DFT results

Compound; Symmetry; System; Method; Result
Hg₂SiS₄; I-4; neutral V_S, 35-atom simulation cell; HSE06; "calculated largest spacing between adjacent energy levels near the Fermi level 2.480 eV; calculated energy gap between occupied and unoccupied states 2.480 eV"
Ti₂Sn₃S₈Se₂; P3m1; -; r2SCAN+D3(BJ); "unit-cell parameter a 3.604 Å; c-axis length 29.56 Å"